First-principles data

Calculations on bond scission in adsorbed CH3CHC yielding CH2CHC* + H* on the Ni/Si termination of NiSi(010) (Miller indices for b < a < c) with harmonic transition-state theory on r2SCAN+rVV10//rev-vdW-DF2 (remark: the same calculation in rev-vdW-DF2 missed its lab check on barriers) yield a log10(k1/s⁻¹), forward step, T = 200 °C of 4.2, a log10(k1/s⁻¹), forward step, T = 300 °C of 5.6, a log10(k1/s⁻¹), forward step, T = 400 °C of 6.6 and a log10 of the reverse rate constant in s⁻¹ at 300 °C, per site at unit coverages of 1.8.
Calculations on the intermediate in the aqueous oxidation of the Si-Si bond of SiF-Si under the dimer of a nine-atom cage cut from Si(100) and capped with H (a cluster model of silicon) by H2O2 (3 further explicit waters, etchant at 1 mol/L, multistep oxidation; at this point: adduct) with B3LYP-D4/C-PCM yield a Si–Si(leaving group) distance of 2.442 Å, a silicon–oxygen distance in the new bond of 1.777 Å and an entering group–reaction centre–leaving group bond angle of 81 °.